chalcopyrite AgInSe2, neutral antisite In on the Ag sublattice, 32-atom supercell
functional: PBEsol
mean outward relaxation of the nearest neighbours around the defect: 0.070 Å
maximum host-atom displacement Δr_max: 0.123 Å

magnesium zinc oxide MgZnO2 in Cmmm, neutral O vacancy (site 2 of 2), 32-atom supercell
functional: PBEsol
mean outward relaxation of the nearest neighbours around the defect: -0.109 Å
maximum host-atom displacement Δr_max: 0.203 Å

orthorhombic LaTaO4, neutral La vacancy, 24-atom supercell
functional: LDA
mean outward relaxation of the nearest neighbours around the defect: 0.101 Å
maximum host-atom displacement Δr_max: 0.980 Å

indium gallium aluminum phosphide In3Ga4AlP8 in Pm, neutral antisite In on the Ga sublattice (site 2 of 4), 32-atom supercell
functional: PBE
mean outward relaxation of the nearest neighbours around the defect: 0.118 Å
maximum host-atom displacement Δr_max: 0.131 Å

calcium ruthenium germanide CaRu2Ge2 in I4/mmm, neutral Ge vacancy, 25-atom supercell
functional: PBE
mean outward relaxation of the nearest neighbours around the defect: -0.262 Å
maximum host-atom displacement Δr_max: 0.323 Å

Sr3As2O8 in R-3m, neutral O vacancy (2-fold site), 52-atom cell
functional: r2SCAN
mean outward relaxation of the nearest neighbours around the defect: -0.262 Å
maximum host-atom displacement Δr_max: 0.262 Å

IrTe2 in P-3m1, neutral Te vacancy, 27-atom cell
functional: PBE+D3(BJ)
mean outward relaxation of the nearest neighbours around the defect: 0.054 Å
maximum host-atom displacement Δr_max: 0.059 Å

SiGe5N8 in Pm, neutral N vacancy (site 3 of 8), 28-atom supercell
functional: r2SCAN
mean outward relaxation of the nearest neighbours around the defect: -0.113 Å
maximum host-atom displacement Δr_max: 0.159 Å